non-crystalline InGaZnO₄, O atom (bonded to 2 In and 2 Ga; 2.72 Å from the defect) at an O vacancy (charge +2; the missing O was bonded to 3 In and 1 Zn; nearest metals In at 2.2 Å, In at 2.4 Å, Zn at 2.5 Å, In at 2.5 Å and Zn at 3.1 Å)
functional: LAK on r²SCAN geometries
remark: such values missed their lab check; a learned potential made the glass
¹⁷O QCC (C_Q): 2.07 MHz